Computed values

r2SCAN+rVV10 run on freestanding (001)-oriented antipolar Pbca ZrO2 thin film with a thickness of 6 cation layers, indexed on a 10.1 × 5.3 × 5.1 Å cell, with 2 HF taken up on each face per 53 Å² cell (remark: not checked against measurements) finished: mean cation–O bond length for 4-coordinate O at the surface = 2.21 Å, average Bader charge on surface O atoms bonded to 4 cations = -1.35 e, ⟨M–OH⟩ bond length for surface OH shared by 2 metal centers = 2.19 Å, Bader group charge averaged over surface OH species with 2-fold cation coordination = -0.68 e
r2SCAN+rVV10 run on isolated Al2O3(001) slab of 6 cation layers built from the θ phase (C2/m), indexed on a 11.8 × 2.9 × 5.6 Å cell, bare (remark: not checked against measurements) finished: mean cation–O bond length for 4-coordinate O at the surface = 1.98 Å, average Bader charge on surface O atoms bonded to 4 cations = -1.68 e